Computed values

initially bare Al(111), after adsorbing 10.9 O per nm² (0.83 nm² cell) was studied in r2SCAN+rVV10 (remark: from a provisional projection), where its mean ICOHP of the intact Al–Al back bonds before modification, for surface Al bonded to 2 O of the added atoms equals -1.97 eV and its mean ICOHP of the intact Al–Al back bonds after modification, for surface Al bonded to 2 added O equals -1.52 eV.